{"formula": "spinel CdRh2O4", "xc": "r2SCAN", "cell volume per atom [Å3/atom]": 12.2}